Within HSE06 at r2SCAN's lattice, P on Si's site next to P on Si's site in beta-Si3N4 in P63/m (charge 0, Cs symmetry, local vibrational mode: the 3rd highest of 4, in a phonon gap) (remark: its lab check passed, but had no case like this) is found to have a mode frequency (harmonic) of 817 cm-1.
Within r2SCAN+rVV10, the band of the bend of SiH bonded to three Si (2 modes per cell) at the reacting site before the step Si-H* + Si(nPr)(OMe)3 → Si-Si(nPr)(OMe)2* + MeOH on Si(100)-(2×1), with one H on each dimer atom (1.2 nm² cell) is found to have an intensity-weighted ⟨ν̃_harm⟩ of 619 cm-1 and a harmonic freq. (deuterated, H → D) of 458 cm-1.
The band of the skeletal bend at C bonded to three C and N (mixed with the skeletal bend at Mo bonded to three N and O; rock of CH3 bonded to C; the 2nd highest in wavenumber of 3 such; one mode per cell) at the reacting site after the step O-H* + Mo(NtBu)2(NMe2)2 → O-Mo(NtBu)2(NMe2)* + HNMe2 on α-cristobalite SiO<sub>2</sub>(101) with a single-silanol density of 4.9 nm⁻² (cell area 1.6 nm²) was studied in r2SCAN+rVV10 (remark: such values missed their lab check in r2SCAN+rVV10; the product may have lower forms), where its harmonic normal-mode frequency equals 467 cm-1 and its harmonic freq. (deuterated, H → D) equals 418 cm-1.
Hf on Al's site next to interstitial H in α-Al2O3 in R-3c (charge 0, C3 symmetry, local vibrational mode: the 2nd highest of 2, 2-fold degenerate) was studied in DFT-r2SCAN, where its mode frequency (harmonic) equals 1241 cm-1 and its harmonic frequency with the defect's H replaced by D equals 913 cm-1.